Simulation summary

* Sc2O3 (space group R3m), at 4 GPa: PET-MAD-S 1.6 (machine-learned potential) enthalpy relative to the R-3c structure 122.2 meV/atom
* LiNbO3 (space group Cc), at 12 GPa: DFT (PBEsol) enthalpy relative to the R-3c structure -39.22 meV/atom
* LiNbS$_3$ (space group R3c), at p = 16 GPa: optB86b-vdW (remark: doubtful: it includes the strain energy of another functional's geometry) enthalpy relative to the R-3c structure -119.0 meV/atom
* yttrium orthoaluminate (YAlO$_3$) (space group I4/mcm), at p = 2 GPa: DFT (PBE) (remark: doubtful: it includes the strain energy of another functional's geometry) enthalpy relative to the R-3c structure 20.75 meV/atom
* CuBiS3 (space group R3c), at 6 GPa: rev-vdW-DF2 enthalpy relative to the R-3c structure -211.4 meV/atom
* orthorhombic lanthanum lutetium oxide, at p = 4 GPa: rSCAN (remark: doubtful: it includes the strain energy of another functional's geometry) enthalpy relative to the R-3c structure -49.66 meV/atom